Cu2AuGaS4 (I-42m, no. 121)
functional: TASK
N(E) within ~0.4 eV of EF: 0.562 states/eV per atom

Y4Ru2Zn2BC (P4/mmm, no. 123), 1 + 1 superlattice
functional: HISS
N(E) within ~0.4 eV of EF: 0.369 states/eV per atom